## a-InGaZnO4 obtained at a quenching rate of 270 K ps⁻¹, O atom (bonded to 1 In, 1 Ga and 2 Zn; 3.10 Å from the defect) at interstitial H (charge -1; as H on metal; nearest metals Zn at 1.7 Å, In at 2.0 Å, Zn at 2.1 Å, Ga at 2.7 Å and Ga at 3.4 Å)
LAK on r2SCAN geometries results
remark: such values missed their lab check; a learned potential made the glass; usually not the lowest form at this charge
¹⁷O C_Q: -2.15 MHz